[r2SCAN] AlAg2BO4 (I-4), Pb-on-Al substitution (PbAl), 1 in 4: a = 4.870 angstrom, unit cell dimension c = 7.690 angstrom, avg. dopant–NN distance (4 neighbors) = 2.188 angstrom, relative change in volume per atom = 4.977 %
[PBEsol] V2MgO6 (C2/m), Zn-on-vanadium substitution (Zn(V)), 1 in 6: a = 9.858 angstrom, cell parameter along the b axis = 3.238 angstrom, unit cell dimension c = 7.403 angstrom, avg. dopant–NN distance (5 neighbors) = 1.967 angstrom, relative change in volume per atom = -0.374 %